Calculated properties

| Crystal | Space group | Case | Theory | Result |
|---|---|---|---|---|
| MgCd2Zn3O6 | Cm | +2.4% (100) biaxial strain | r²SCAN | length of lattice vector a 12.06 Å; b-axis length 3.422 Å; unit-cell parameter c 8.123 Å; crystal density 5.556 g cm⁻³; average nearest-neighbor distance 2.020 Å; shortest Cd–neighbor distance in the first coordination shell 2.184 Å |
| CrTaO4 (chromium tantalate) | Pmn21 | - | PBEsol | lowest ω_opt(Γ) (< 0 if imaginary) 45.30 cm⁻¹ |
| In3Al3P2As4 | Cm | - | PBEsol+D3 | harmonic mean of the directional hole effective masses 0.176 m_0 |
| C15 ScAl2 | - | uniaxial [111] strain of +1.5%, laterally clamped | r²SCAN | near-Fermi-level density of states (DOS, window half-width ≈ 0.2 eV) 0.556 states/eV per atom |